| formula | symmetry | system | theory | remark | result |
|---|---|---|---|---|---|
| Zr$_{3}$TiO$_{8}$ | Cmmm | (010) surface, 10.2 Å film | DFT-HSE06 | - | ionization potential (IP) 7.8 eV |
| Mo$_{3}$WReS$_{9}$Te | Cm | - | HSEsol | - | calculated electronic band gap 0.0 eV |
| NbNiPt | Pmmn | - | optB88-vdW | doubtful: it includes the strain energy of another functional's geometry | ΔE$_{f}$ -0.5 eV per atom |
| Bi$_{2}$Sb$_{4}$Se$_{4}$Te$_{5}$ | Cm | freestanding sheet, 1 layer | HSE06+D3(BJ) | - | calculated direct gap E$_{g}$,dir 1.086 eV |
| Rb$_{2}$K$_{4}$SbBi | P$\bar{6}$m2 | substitutional strontium impurity at the rubidium site (Sr$_{\mathrm{Rb}}$) (next to 3 Bi and 6 K), 12.5% Sr | BEEF-vdW | doubtful: the moment doesn't fit the electron count, so bands are partly filled on this k-mesh | M$_{tot}$ per cell 0.750 μ_B; largest local spin magnetic moment μ$_{spin}$ 0.039 μ_B |
| θ-CuGa$_{2}$ | - | substitutional silicon impurity at the gallium site (Si$_{\mathrm{Ga}}$), 6.25% Si | DFT-r2SCAN | - | DOS within ~0.4 eV of E$_{F}$ 0.251 states/eV per atom |
| La$_{2}$CoRhO$_{6}$ | R$\bar{3}$ | (11$\bar{2}$0) surface, 11.2 Å film | r2SCAN+rVV10 | - | ionization potential (IP) 5.1 eV |
| Ag3Sn | Imm2 | (100) surface, 6.3 Å film | DFT-HSE06 | doubtful: it includes the strain energy of another functional's geometry | E$_{surf}$ 0.6 J/m² |